First-principles data

Ni15CoFe4 (space group P4/mmm), -1% uniaxial strain parallel to [110] / HSE06 / magnetic moment 1.39 μB per atom
MnSrCl4 (space group P2/m), fixed CaMnCl4 cell / PBEsol / magnetic moment 0.83 μB per atom
GaAu4Eu2Ge3 (space group P-4m2) / PBEsol / magnetic moment 1.36 μB per atom
PbCoZrLi (space group P42/mmc) / HSE12 / magnetic moment 0.25 μB per atom
Ni4Co3Fe2 (space group C2/m) / HSE06 / magnetic moment 1.62 μB per atom
CuNi2 (space group P-3m1), (0001)-plane biaxial strain: +0.75% / revTPSS / magnetic moment 0.32 μB per atom
MnFePd2Ni4 (space group P4/mmm), +1% biaxial strain in the (001) plane / LDA / magnetic moment 1.20 μB per atom
CoV (space group P4/nmm) / AM05 / magnetic moment 0.41 μB per atom
VSb3Te8 (space group R-3m) / PBEsol+SOC / magnetic moment 0.11 μB per atom
UPO (space group P4/nmm) / HSE06 / magnetic moment 0.91 μB per atom
CoFeHfSi (space group P4222) / r2SCAN / magnetic moment 0.28 μB per atom
Cu2Sb-type AlMnGe (space group P4/nmm), -1% uniaxial strain parallel to [100] / optB88-vdW / magnetic moment 0.58 μB per atom; vs observed: unstrained AlMnGe (Cu2Sb type, P4/nmm): saturation moment per atom = 0.567 μB
NiCr5Se8 (space group P2/m) / r2SCAN / magnetic moment 1.26 μB per atom
InNi3 (space group Pm-3m) / r²SCAN+SOC / magnetic moment 0.23 μB per atom
ZrFe2In5 (space group I4/mmm) / PBEsol+SOC / magnetic moment 0.53 μB per atom
Ni (space group Pm-3n) / r2SCAN / magnetic moment 0.69 μB per atom; vs observed: Ni (fcc, Fm-3m): saturation moment per atom = 0.6 μB
Mn2TiS6 (space group C2/m) / r²SCAN-L / magnetic moment 0.65 μB per atom
CrNi6Sb (space group P4/mmm) / r²SCAN-L / magnetic moment 0.33 μB per atom
Fe2UP2 (space group P4/nmm), (001)-plane biaxial strain: +1% / optB86b-vdW / magnetic moment 0.06 μB per atom
Co3Sr2O5 (space group Cmmm) / LDA / magnetic moment 0.61 μB per atom
SnMn (space group C2/m) / HSE06 / magnetic moment 2.08 μB per atom
ZnCo3Mn5Nb3 (space group P3m1), +0.75% uniaxial strain parallel to [0001] / PBEsol / magnetic moment 0.09 μB per atom
V4MgCaO10 (space group Amm2) / PBEsol / magnetic moment 0.25 μB per atom
VGaMn3Se8 (space group R3m), +1% biaxial strain in (0001), no Poisson relaxation / r2SCAN (remark: doubtful) / magnetic moment 0.54 μB per atom